Computed values

Task: estimate the r²SCAN+rVV10 result for a loss peak (mostly the symmetric C-H stretch of CH3 bonded to Si) in the infrared difference spectrum (after less before, reacting groups only, field normal to the surface, 20 cm-1 line width) of the step SiMe3* → SiMe2* + Me* (earlier: SiMe3(NMe2) dissociates at its bond to NMe2) on bare iridium (111) substrate (1.0 nm² cell) (remark: not checked against measurements; the product may have lower forms).
Answer: loss of infrared intensity per cell, expressed as that of a single line of equal height 1.3 km/mol

Q: What does RPBE on r²SCAN geometries give for dissolved La in Hf (space group P63/mmc) (remark: the same calculation in r2SCAN missed its lab check on differences between solutes)?
A: The Q_vac (equilibrium, from the most stable site) is 2.89 eV.

Task: estimate the rev-vdW-DF2 result for a bilayer of SnSSe (Se-Sn-S from the bottom) on SnSe2 midway between AbC AbC and AbC BcA stacking (sites lettered from the bottom, anions in capitals, strained to a common lattice) (remark: not checked against measurements).
Answer: potential step (top vacuum minus bottom vacuum) -329.2 mV

Task: estimate the r²SCAN on HSE06 geometries result for the C-C pair (C_{O}–C_{O}) in monoclinic O2Zr (charge -1, spin 1/2, on the O site with 4 Zr at a mean 2.21 Å and the O site with 3 Zr at a mean 2.09 Å, about C1 symmetry, nucleus: C with 1 C at 1.44 Å and 3 Zr at 2.17 to 2.26 Å, part of the defect and with the most spin) (remark: this charge is never the stable one; in a test radical the isotropic part was over 25% off the all-electron value).
Answer: ¹³C isotropic hyperfine parameter a_iso 44.7 MHz and b(¹³C) (where A∥ = a + 2b) 29.8 MHz

Task: estimate the r²SCAN+rVV10 result for a slab model of the orthorhombic Pbcn Hf0.5Zr0.5O2 (111) surface (free-standing, 5 cation layers) (indexed on a 4.9 × 5.7 × 5.2 Å cell, Hf and Zr in alternate planes, with 1 HF taken up on each face per 48 Å² cell) (remark: not checked against measurements; it may have no barrier to the lower form; sensitive to the arrangement of H; only metastable).
Answer: expansion (+) or contraction (−) of the 1–2 cation layer spacing relative to bulk (numbering starts at the face with the higher vacuum level) 0.0 %, expansion (+) or contraction (−) of the 2–3 cation layer spacing relative to bulk (numbering starts at the face with the higher vacuum level) 0.3 %, expansion (+) or contraction (−) of the 3–4 cation layer spacing relative to bulk (numbering starts at the face with the higher vacuum level) 0.2 % and expansion (+) or contraction (−) of the 4–5 cation layer spacing relative to bulk (numbering starts at the face with the higher vacuum level) 0.0 %

Task: estimate the HSE06 on r²SCAN geometries result for selenium-doped GaP (F-43m) with a dopant concentration of 7.7×10²⁰ atoms/cm³ (3.12% of the phosphorus replaced) (periodic array of neutral dopants, at the undoped r2SCAN lattice, no spin-orbit coupling) (remark: not checked against measurements).
Answer: v_doped/v_undoped (band velocity at the Fermi surface, supercell folding corrected) 1.04, retained spectral weight (unfolded band, Fermi surface) 78 %, fraction of the band's weight on selenium at the Fermi surface 3.3 % and wavefunction weight of the undoped band on the replaced atom at kF 1.2 %

Q: What does r²SCAN give for borosilicate glass (4 B : 15 Si) with a single Ag interstitial (charge -1, mean over cells' lowest sites) (remark: the glass is a bond-switching model)?
A: The QTAIM charge of Ag is -0.24 e and the total magnetization is 0.0 Bohr magnetons.

Q: What does HSE06 on r²SCAN geometries give for an O atom (neighbours Zn at 1.97 Å (which has 4 O), In at 2.14 Å (3 O), In at 2.19 Å (6 O), In at 2.25 Å (5 O); 2.92 Å from the defect) at an O vacancy holding one H (charge 0; as H on metal; the missing O was bonded to 2 In and 2 Zn; nearest metals Zn at 1.8 Å, Zn at 2.0 Å, Ga at 3.3 Å, In at 3.3 Å and In at 3.4 Å) in low-density amorphous structure of InGaZnO4 at 5.24 grams per cubic centimetre (remark: not checked against measurements; a learned potential made the glass; it may ionize in a larger cell; this form is never the stable one in HSE06)?
A: The ¹⁷O isotropic hyperfine coupling constant is -116 MHz, the smallest-magnitude principal component of the oxygen-17 hyperfine interaction is -97.0 MHz, the principal value of A(¹⁷O) with the second-largest magnitude is -97.0 MHz and the ¹⁷O HFC tensor principal value of greatest magnitude is -155 MHz.

Task: estimate the r²SCAN result for a P-on-Ge substitution (P_{Ge}) in alpha-quartz GeO2 (charge +1, C2 symmetry, local vibrational mode: the 9th highest of 9, in a phonon gap).
Answer: mode kinetic energy fraction on the smaller contributor of 2 nearby Ge atoms 0.07

Task: estimate the r²SCAN result for an Ir-on-Ga substitution (Ir_{Ga}) in zinc-blende GaP (space group F-43m, cubic) (net spin 0 μB at charge +2 and 1 μB at charge +1).
Answer: ΔQ (+2/+1) 1.92 amu^½ Å and peak atomic displacement for the +2/+1 charge-state pair 0.11 Å

Q: What does r²SCAN+rVV10 on r²SCAN geometries give for one impact of a neutral 25 eV Ar atom on bare monoclinic HfO2(-111) slab (incident at 55° from the normal, on a line that passes 1.80 Å from Hf 1.2 Å below the top and 1.58 Å from O 0.4 Å below the top, slab at 0 K) (remark: not checked against measurements; one trajectory, not a mean)?
A: The E_final − E_initial (relaxed slab + outgoing species at rest vs. untouched slab + free projectile) is 1.42 eV.

Q: What does PBEsol on HSE06 geometries give for interstitial Rh (Rh_{i}) in 4H-CSi (space group P6_3mc, hexagonal) (4H polytype, charge +1, spin 1, about C3v symmetry, nucleus: Rh with 6 Si at 2.17 to 2.58 Å and 6 C at 2.18 to 2.33 Å, part of the defect and with the most spin) (remark: transition-metal guests' couplings missed their lab check; the ground state is unsure; the orbital term is left out, and may be large)?
A: The A_iso(¹⁰³Rh) is 23.9 MHz and the anisotropic ¹⁰³Rh hyperfine constant b (A∥ = a + 2b) is 0.28 MHz.